First-principles data

Crystal, Symmetry, System, Theory, Remark, Result, experiment
"Ru: the Ru(0001) surface with 2 O and 1 H added, structure d7c77b", -, -, r2SCAN meta-GGA, -, E_rel (start = 0) -0.94 eV, -
(011)-oriented Lu4In2Se7 surface, "Amm2, orthorhombic", -, r²SCAN+rVV10, -, surface formation energy 0.51 J m⁻², -
"AlInP2 on GaInAs2 at −1% strain, cation first", -, -, VASP (LAK), positive if it keeps its carrier in the second material, valence-band discontinuity ΔE_V 0.607 eV; conduction-band offset ΔE_c 0.660 eV, -
LiSb2Te4, "R3m, rhombohedral", -, r2SCAN meta-GGA, -, density 6.05 g/cm3; decomposition energy (negative if stable) 134 meV/atom; atomization energy per atom 2.46 eV atom⁻¹; N(E_F) 0.66 per eV per atom, -
NiPtGe, P4/nmm, "(101) surface, no spin", r2SCAN meta-GGA, -, surface formation energy 1.12 J m⁻², -
RbCoO2, I-42d, "neutral O vacancy, O-rich", r2SCAN meta-GGA, -, defect formation energy 2.83 eV, -
UZrB24, R-3m, -, r2SCAN meta-GGA, -, "maximum magnetic moment on an individual atom 1.34 Bohr magnetons; volume magnetization μ_0M 0.00 T; absolute value of the spin polarization at E_F 0.0 %; lowest energy among non-FM spin configurations, referenced to FM -15 meV per magnetic atom", -
(100)-oriented C15 LaPt2 surface, "Fd-3m, cubic", alternative termination, DFT (PBE), -, surface formation energy 1.38 J m⁻², -
"BAs:Be ([Be] = 10^17.7 cm⁻³, growth temperature 900 °C, anion share 1)", -, -, "HSE (25% exact exchange, 33% in cubic BN) defect energies in mass action", -, decimal logarithm of the hole number density per cubic centimetre 17.57; log10 of the solid solubility limit in atoms/cm³ 18.97; supersaturation Δμ -0.584 eV, -
(210)-oriented CaAuPb surface, "Pnma, orthorhombic", -, r2SCAN meta-GGA, -, surface formation energy 0.67 J m⁻², -
"1.52 µm of (GeSi)(Si), doped to 2e15 cm⁻³", -, -, VASP (mBJ), -, V_BD 47.4 V; e⁻ drift velocity at breakdown 0.812 10⁷ cm/s; electric field for a hole ionisation coefficient of 10⁴ cm⁻¹ 0.367 MV/cm, -
(100)-oriented TmNi4In surface, "F-43m, cubic", -, "BEEF-vdW, on RPBE's structures", -, E_ads(O) from BEEF-vdW -0.86 eV, -
Ca2ZnN2, "I4/mmm, tetragonal", -, r²SCAN+rVV10, -, density 3.65 g/cm3; decomposition energy (negative if stable) -113 meV/atom; atomization energy per atom 4.05 eV atom⁻¹, -
TlAl(SO4)2, P-3, -, r2SCAN meta-GGA, -, total (electronic + ionic) dielectric constant 9.0, -
MgTiF6, "R-3, rhombohedral", -, G₀W₀@r²SCAN, -, "minimum direct gap from r²SCAN-based G₀W₀ 9.41 eV; energy difference between the lowest direct and fundamental quasiparticle gaps (G₀W₀, r²SCAN starting point) 0.00 eV", -
MgAl2Cl8, "C2/c, monoclinic", -, r²SCAN+rVV10, -, ΔE_f -1.94 eV atom⁻¹, -
"(2/3 CN + 1/3 I)/3C-SiC(111) (Si face, ε = −1%)", -, -, DFT (PBEsol), counted from the hydrogen-terminated face, surface stress change -6.19 N/m, -
α-PbO2-type GeO2, -, "ion: Cu, by: interstitial, directions: 1", "r²SCAN (on a learned potential's structures, which DFT didn't relax again where its forces were small, with any size correction from that potential's own relaxations)", -, migration energy of interstitial copper 0.60 eV, -
K2HfCl6, "I4/m, tetragonal", S substituting for Cl (S_Cl), "r²SCAN+rVV10, against HSE06's band edges", -, E_C − E_D 3.53 eV; energy of the defect's acceptor level (E_VBM = 0) 2.43 eV; deepest defect level measured from the nearest band edge 2.43 eV, -
(101)-oriented BaSi surface, "Pnma, orthorhombic", -, r2SCAN meta-GGA, -, NH3 dissociation barrier starting from the gas-phase molecule at the r2SCAN level 0.00 eV; DFT-r2SCAN reaction barrier for NH3 dissociation from the adsorbed molecular precursor 0.56 eV; transition-state (TS) energy for NH3 splitting at the r2SCAN level -0.25 eV; r2SCAN molecular adsorption energy of NH3 -0.81 eV; NH3 dissociated-state energy with the fragments next to each other (r2SCAN meta-GGA) -1.61 eV, -
BiPO4, "I41/amd, tetragonal", -, r2SCAN meta-GGA, -, density 6.43 g/cm3; decomposition energy (negative if stable) 31 meV/atom; atomization energy per atom 4.87 eV atom⁻¹, BiPO4 (P21/m): density 6.323 g/cm³
"B(iPr)(SMe)2, 250 °C", -, -, B3LYP-D3(BJ), -, energy of reaction on the oxide -0.61 eV, -
Li2Ca3S4, "R-3m, rhombohedral", -, r2SCAN meta-GGA, -, density 2.36 g/cm3; decomposition energy (negative if stable) 2 meV/atom; atomization energy per atom 4.50 eV atom⁻¹, -
Pt3Te2, "R32, rhombohedral", -, r2SCAN meta-GGA, -, net magnetic moment μ 0.00 μB per atom, -
ScRh2Te4, "C2/m, monoclinic", -, r2SCAN meta-GGA, -, density 7.27 g/cm3; decomposition energy (negative if stable) 67 meV/atom; atomization energy per atom 4.16 eV atom⁻¹; N(E_F) 0.74 per eV per atom, -
"WS2 doped to 10^20.6 cm⁻³ with tantalum, grown at 1100 °C in 10^−3.5 bar of hydrogen with the anion chemical potential a fraction 0.8 of the way from the anion-poor to the anion-rich limit, and subsequently annealed at 425 °C", -, -, VASP (PBEsol), "hydrogen from H2 or its compound with the anion, whichever gives it the lower chemical potential", decimal logarithm of the hole number density per cubic centimetre 20.60; log10 of the solid solubility limit in atoms/cm³ 20.97; supersaturation Δμ -0.303 eV, -
LaBi2O4I, "P4/mmm, tetragonal", "gap: HSE06, wavelength: 589, thickness: 500", "r²SCAN+D4 with independent particles and HSE06's gap, at long wavelengths", -, index of refraction n(λ → ∞) at the independent-particle level 2.43; IPA birefringence Δn(0) in the static limit 0.160, -
Sr2InO3Cl, "P4/nmm, tetragonal", -, HSE06 hybrid DFT, -, theoretical minimum direct energy gap 4.61 eV, -
Mg2I3, P-31m, (21-30) surface, r²SCAN+rVV10, -, surface formation energy 0.07 J m⁻², -
Be4TeSe3, "R3m, rhombohedral", -, HSE06 hybrid DFT, -, theoretical minimum direct energy gap 3.47 eV, -
K2La4Ti4O15, "P4/mmm, tetragonal", -, r2SCAN meta-GGA, -, volume 14.1 Å^3/atom, -
BaZnOS, "Cmcm, orthorhombic", -, HSE06 hybrid DFT, -, theoretical minimum direct energy gap 3.69 eV, -